GGA-PBEsol predicts that randomly placed Ti vacancies in TiAl in P4/mmm (2.9 per 100 lattice sites, or 6% of the Ti sites) has a typical nearest-neighbor distance d(Ti–Ti) of 2.78 Å, a typical separation of Ti from its nearest Al neighbour of 2.79 Å and a typical nearest-neighbor distance d(Al–Al) of 2.78 Å.

GGA-PBEsol gives randomly distributed Si vacancies in TiSi₂ (titanium disilicide) in Cmcm (9% of Si sites, equivalent to 6.1 per 100 total lattice sites) a typical nearest-neighbor distance d(Ti–Ti) of 3.19 Å, a typical separation of Ti from its nearest Si neighbour of 2.53 Å and a typical nearest-neighbor distance d(Si–Si) of 2.44 Å.